Calculated properties

Calculations on the C_O-Lu_Hf associate in monoclinic HfO₂ in P2₁/c (charge +2, spin 1/2, on the O site with 3 Hf at a mean 2.08 Å, about C1 symmetry, nucleus: C with 2 O at 1.37 to 1.41 Å, 2 Hf at 2.30 to 2.50 Å and 1 Lu at 2.65 Å, part of the defect and with the most spin) with DD-PBE0 on HSE06 geometries yield an A_iso(¹³C) of 79.4 MHz, a ¹³C anisotropic hyperfine parameter b (A∥ = a + 2b) of 58.9 MHz and a Voronoi atomic spin population ρ of 0.537 electrons. With HSE06 ΔSCF on r2SCAN+rVV10 geometries, we obtain for a C atom (in a molecule with no bond to the surface; bonded to H, O and C) of intact adsorbed benzaldehyde on OH/H-terminated Si(100)-(2×1) (one of each per dimer, all OH on the same side of the dimer row) (surface coverage 0.85 nm⁻²) (remark: its lab check passed, but had no case like this; the surface is metastable, as it has a lower form; at best metastable, as a reacted form is lower; less sure, as electrons probably drifted into a level that the hole pulls down; a charge-transfer final state, so the main line may lie higher) an EB(C 1s) (adsorbate-free surface E_vac = 0, calibrated to one experimental line) of 291.68 eV. Calculations on the reaction AlH3(N(CH3)3)* → AlH2(N(CH3)3)* + H* on Al/Sc-terminated Al3Sc(111) precovered with 2.5 Me-amd per nm² (2.03 nm² cell, Me-amd: N,N'-dimethylacetamidinate) with harmonic transition-state theory on r2SCAN+rVV10//rev-vdW-DF2 (remark: the same calculation in rev-vdW-DF2 missed its lab check on clean surfaces' barriers; the layer rearranges into a higher form than its reference, and a lower one may exist; may be too fast, as any rise to the separated fragments isn't counted) yield a log10 of the reactive sticking coefficient at 300 °C, neglecting site blocking by the layer of 0.0. With LC-ωPBE-D3(BJ)/SMD//B3LYP-D4, we obtain for the Si–N bond-breaking reaction between OH⁻ and a cluster mimicking silicon nitride (Si(OH)₃-NHSiH₃) under aqueous conditions (2 extra explicit H2O, [etchant] = 1 M, associative pathway) (remark: this method missed its lab check) a reactant-complex free energy at 25 °C, referenced to the free reactants of -16.0 kJ mol⁻¹, a relative Gibbs energy of TS1 (Si-O formation, 25 °C, separated reactants taken as zero) of 37.1 kJ mol⁻¹, a ΔG of the first intermediate (adduct) vs. separated reactants at 25 °C of 7.2 kJ mol⁻¹, a relative Gibbs energy of TS2 (hydrogen transfer, 25 °C, separated reactants as zero) of 35.2 kJ mol⁻¹, a Gibbs free energy of the second intermediate (adduct) relative to the separated reactants at 25 °C of 34.5 kJ mol⁻¹ and a G_rel of the product complex (25 °C, reference: infinitely separated reactants) of -40.3 kJ mol⁻¹. Calculations on the As_Ga-Ga_As associate in zinc-blende GaAs (charge +1, spin 1/2, about Cs symmetry, nucleus: Ga with 3 Ga at 2.39 to 2.49 Å and 1 As at 2.52 Å, part of the defect and with the most spin) with PBEsol on HSE06 geometries (remark: probably depends on the cell's size; sensitive to the k-mesh) yield a Voronoi atomic spin population ρ of 0.166 electrons. Calculations on an H atom (of a hydroxyl; nearest O at 0.969 and 2.29 Å; its O has Zn at 2.06 Å (which has 4 O), In at 2.28 Å (6 O), In at 2.32 Å (5 O)) at interstitial H (charge -1; as a hydroxyl; nearest metals Zn at 2.4 Å, In at 2.6 Å, In at 2.7 Å, In at 3.0 Å and In at 3.3 Å) in amorphous In-Ga-Zn oxide (In:Ga:Zn = 4:1:1) with HSE06 on r2SCAN geometries (remark: such values missed their lab check, which had only other elements; a learned potential made the glass; metals trap two of the electrons, and in HSE06 such forms are almost never as stable as charge +1; includes a lasting rearrangement of the glass) yield a ²H QCC (C_Q) of 0.294 MHz and an EFG asymmetry parameter η of 0.04. With transition-state theory on HSE06-D3(BJ)//r2SCAN+rVV10 with a CCSD(T) cluster correction, we obtain for the reaction O-SiH(NMe2)2* + OH → O-SiH(NMe2)(OH)* + NMe2 (ligand's substitution by a radical; following O-H* + SiH(NMe2)3 → O-SiH(NMe2)2* + HNMe2; the grafted Si is bonded to one O of the surface) on α-cristobalite SiO2(101) with 4.9 single silanols per nm² (1.63 nm² cell) (remark: not checked against measurements; a higher saddle may lie on the way; an electron probably moves, or a bond changes, on adsorption; the products lie above the transition state; the surface has already gained unpaired spins) a log10 of the first-order rate constant in s⁻¹ for barrier crossing from the adsorbed state at 100 °C of 10.0, a log10 of the first-order rate constant in s⁻¹ for barrier crossing from the adsorbed state at 200 °C of 10.7, a log10 of the first-order rate constant in s⁻¹ for barrier crossing from the adsorbed state at 300 °C of 11.1 and a log10 of the first-order rate constant in s⁻¹ for barrier crossing from the adsorbed state at 400 °C of 11.5. Calculations on Mg on Al's site next to N on O's site in alpha-Al2O3 in R-3c (charge 0, spin 1, about C1 symmetry, nucleus: Al with 5 O at 1.84 to 1.97 Å and 1 N at 1.91 Å, 1.91 Å from the atom with the most spin) with PBEsol on HSE06 geometries (remark: the isotropic part lacks core polarization) yield an a_iso(²⁷Al) of -19.1 MHz and an axial part b of the aluminum-27 hyperfine interaction (A∥ = A_iso + 2b) of 1.19 MHz. With PBEsol on r2SCAN+rVV10 geometries, we obtain for an unsupported 6-cation-layer Hf₀.₅Zr₀.₅O₂ (1̄11) slab cleaved from the monoclinic P21/c phase (interleaved Hf and Zr planes, top and bottom surfaces each with 2 H₂O adsorbed per 44 Å² cell) (remark: the same calculation in r2SCAN+rVV10 missed its lab check) a surface energy (mean of both faces, relative to the crystal and free H2O at 0 K) of 0.17 J/m2 and a reaction energy per H₂O taken up by the bare film (negative if exothermic) of -1.315 eV. With r2SCAN ΔSCF on HSE06 geometries, we obtain for a Si atom (bonded to 3 N at 1.75 to 1.79 Å and 1 Si at 2.42 Å; 1.5 Å from the defect's centre; 0.5 Å into the amorphous Si3N4 from the interface) at an O vacancy (charge -1; spin moment 1 μB; 0.3 Å into the amorphous Si3N4 from the interface) in a stack of SiO₂ on the Si₃N₄ substrate (remark: atoms' shifts narrowly missed their lab check; one small model of the interface; the mean of any spin-split line; the carrier is trapped on other atoms nearby; the frozen core made Si's shifts 12% too large in test molecules) a silicon 2p binding energy minus its average over the interior of the amorphous Si₃N₄ lacking the defect of -0.54 eV. With G0W0@ωB97X-D3(BJ)//ωB97X-D3(BJ), we obtain for gaseous Mo(C2H4)(CO) (name: carbonyl(ethylene)molybdenum) (remark: not checked against measurements; a ground state's spin is unsure) an IE of occupied level 13, numbered from the top with degenerate levels merged of 19.0 eV, an IE of occupied level 14, numbered from the top with degenerate levels merged of 19.0 eV, an IE of occupied level 15, numbered from the top with degenerate levels merged of 19.1 eV, an IE of occupied level 16, numbered from the top with degenerate levels merged of 23.5 eV and an IE of occupied level 17, numbered from the top with degenerate levels merged of 35.1 eV. Calculations on the gas-phase protolysis of bis(ethylene)(cyclopentadienyl)rhodium(I) with CH₃CH₂OH to Rh(CH₃CH₂O)(C₂H₄)₂ + CpH with r2SCAN-D4//ωB97X-D3(BJ) (remark: the same calculation in ωB97M-V missed its lab check on activation energies; the saddle lies below the separated products) yield an enthalpy of the singlet transition state relative to the separated reactants at 298 K of 100.7 kJ mol⁻¹. Measurements on Ti5Si3 (P63/mcm) find a = 7.47 Å (hP16). With r2SCAN meta-GGA, we obtain for Ti₅Si₃ in P6₃/mcm (crystallizing in a Mn₅Si₃-type lattice) a length of lattice vector a of 7.446 Å and a lattice parameter c of 5.111 Å. With r2SCAN molecular dynamics, we obtain for the recoil ejection of Br from the surface of initially bare Ge(100), with buckled dimers (p(2×2)), then modified (added HBr: 3.1 per nm²) (kick along the outward normal to the Br atom, which has 1 Br-Ge bond to the surface and is outermost, 1.28 nm² cell at 0 K) (remark: not checked against measurements) an estimated residual outward kinetic energy of Br after escape, for a recoil energy of 3.901 eV of 0.11 eV and an estimated residual outward kinetic energy of Br after escape, for a recoil energy of 4.889 eV of 1.27 eV. With r2SCAN with half a core hole, we obtain for an O atom (of a hydroxyl; neighbours Zn at 1.98 Å (which has 4 O), Zn at 2.00 Å (4 O), Zn at 2.13 Å (4 O); H at 0.968 Å; 0.97 Å from the defect) at interstitial H (charge +1; as a hydroxyl; nearest metals Zn at 2.5 Å, Zn at 2.5 Å, Zn at 2.6 Å, Zn at 2.7 Å and Zn at 2.8 Å) in amorphous In-Zn-O with In:Zn = 1:5 (broadening of 1 eV, energy axis shifted so the ZnO peak matches experiment) (remark: not checked against measurements; a learned potential made the glass; includes a lasting rearrangement of the glass) a cross section at the 1st of 3 maxima in the O K-edge NEXAFS spectrum of 1.18 Mb, an absolute height of the 2nd of 3 peaks in the oxygen K-edge absorption spectrum of 1.27 Mb and an O K-edge absorption cross section at the 3rd of 3 peaks of 0.65 Mb. Calculations on an O atom (bonded to 3 Ir of the surface; one of 2 alike) of the adsorbed product of the step O2 → O* + O* (O2 dissociates at its O-O bond) on Ir(111) (clean surface) (surface coverage 0.98 nm⁻²) with RPBE ΔSCF on r2SCAN+rVV10 geometries (remark: the product may have lower forms) yield an O 1s BE (vs. EF, one-point calibration to experiment) of 530.24 eV. Calculations on gaseous SF3Br (name: bromotrifluorosulfur) with binary-encounter-Bethe (BEB) theory on Hartree-Fock orbitals with an ωB97M-V threshold (remark: this method missed its lab check) yield a maximum total electron ionization cross section σ_max of 8.67 Å². Calculations on Ni(CH2CHCH2)2 adsorbed on Ni-terminated δ-Ni2Si(100) (axes b < a < c) precovered with 5.7 Cl per nm² (1.05 nm² cell) with optB88-vdW//rev-vdW-DF2 (remark: the same calculation in rev-vdW-DF2 missed its lab check on clean surfaces; it binds differently on the clean surface) yield a shift in adsorption energy vs. the clean surface (positive if weaker) of 1.23 eV. Calculations on the F_N-Zn_Ga associate in wurtzite GaN in P6₃mc (charge 0, spin 1/2, about C1 symmetry, nucleus: F with 2 Ga at 1.98 to 1.99 Å and 1 Zn at 2.20 Å, part of the defect, 2.64 Å from the atom with the most spin) with HSE06 hybrid DFT (remark: this charge is never the stable one; in a test radical the isotropic part was over 25% off the all-electron value) yield a ¹⁹F isotropic hyperfine interaction A_iso of 1340 MHz and a ¹⁹F axial hyperfine parameter (A∥ − a_iso)/2 of 89.5 MHz. With HSE06 hybrid DFT, we obtain for the point defect Ga_Mg in periclase (MgO) (charge 0, spin 1/2, about Oh symmetry, nucleus: Mg with 6 O at 2.10 to 2.11 Å, 2.99 Å from the atom with the most spin, mean of 12 alike) (remark: this charge is never the stable one) a ²⁵Mg NQCC of 0.98 MHz, an EFG asymmetry parameter η of 0.25 and a Voronoi atomic spin population ρ of 0.001 electrons. With r2SCAN+rVV10, we obtain for the band of the antisymmetric stretch of H bonded to B and Mo (mixed with the symmetric stretch of H bonded to B and Mo; one mode per cell) at the reacting site after the step BH3 → BH2* + H* on Mo(110) (clean) (cell covering 1.1 square nanometres) (remark: the product may have lower forms) a weight of the assigned motion in the band of 71 %. Calculations on the reaction Ti(N(CH3)2)2Cl2(g) + 6 SiHCl3(g) → TiSi2(s) + 3 SiCl4(g) + 2 CH3NCH2(g) + SiCl2(g) + H2(g) + 6 HCl(g) with rev-vdW-DF2 (remark: this method missed its lab check, putting depositions too far uphill) yield a reaction energy (electronic) of 8.94 eV, a free energy change of the reaction at 200 °C, 1 bar of each gas of 4.84 eV, a free energy change of the reaction at 300 °C, 1 bar of each gas of 4.10 eV and a free energy change of the reaction at 400 °C, 1 bar of each gas of 3.35 eV. Calculations on Hf-doped anatase TiO₂ (I41/amd) with 6.25% of the Ti sites substituted (1.8×10²¹ cm⁻³) (neutral dopants in a periodic supercell, undoped r2SCAN lattice parameters, without SOC) with r2SCAN meta-GGA (remark: the same calculation in HSE06 missed its lab check) yield a computed Δ(EC − EV) on doping for the host-like band edges of 0.053 eV. Calculations on Si on Al's site next to a vacancy of N in wurtzite AlN in P63mc (net spin 1 μB at charge +1 and 0 μB at charge 0) with HSE06 hybrid DFT (remark: such barriers missed their lab check, and real ones can be far lower) yield a classical barrier for electron capture at charge state +1 (configuration-coordinate diagram) of 0.54 eV and a Marcus barrier for electron capture in charge state +1 of 0.40 eV.